DFT results

Within PBEsol, the (112̄0) surface plane of RhRu (space group R3̄m, rhombohedral) (5.3 Å thick film) is found to have a nearest-neighbor distance averaged over all atoms of 2.530 Å, a distance between the top and bottom atomic planes of the slab of 3.788 Å and a shortest interatomic distance d_min of 2.520 Å. Within PBE, V_I (q = 0) in BiLaNaI (space group P4/mmm, tetragonal) (32 atoms/cell) is found to have a theoretical energy of the lowest unoccupied state relative to the highest occupied state of 0.000 eV. Au_Pt in Ni₆PtFe (space group Fm3̄m, cubic) (1 out of 4) was studied in MACE-MPA-0 (machine-learned potential), where its ΔE_sub equals 0.95 eV. Within PBEsol+D3, a sheet of Ga2TeSe (space group P-3m1) (2 layers) is found to have a cleavage energy of 0.31 J m-2. Within PBE, the (110) surface of stishovite (SiO2) (space group P42/mnm) (9.0 Å film) is found to have an ionization potential of 7.72 eV. As measured, SiO2 (amorphous) has an ionisation energy of 9.4 eV. The (001) surface of GeSiO4 (space group C2) (12.7 Å film) was studied in PBEsol, where its ionization potential equals 8.13 eV. Nb substituting for Mo in W4Mo (space group R-3m) (1 in 7) was studied in PBEsol, where its average DOS within approximately ±0.4 eV of the Fermi level equals 0.502 states/eV per atom. A sheet of NbCrS₄ (space group Cm, monoclinic) (layer count 1) was studied in PBE, where its magnetization M equals 0.17 Bohr magnetons per atom. Within r2SCAN+rVV10, a sheet of GaIn₃Se₃S (space group Pm, monoclinic) (2-layer stack) is found to have a theoretical Eg of 1.58 eV. Within PBE, the (100) surface plane of Pd₂PbAs₂ (space group P4/nmm, tetragonal) (4.4 Å thick film) is found to have an average DOS within approximately ±0.2 eV of the Fermi level of 0.465 states/eV per atom. Within PBE, V_Hf (q = 0) in InHf₂C MAX phase (32 atoms/cell) is found to have an average DOS within approximately ±0.4 eV of the Fermi level of 0.419 states/eV per atom. Within PBEsol, the (112̄0) surface plane of PtNi (space group R3̄m, rhombohedral) (8.0 Å thick film) is found to have a surface energy σ of 2.42 J m-2.